DFT results

iron cobalt boride (FeCoB₂) (Pmc2₁, #26), (010) surface plane, 7.9-Å-thick slab by DFT-PBEsol => net moment 0.51 μB per atom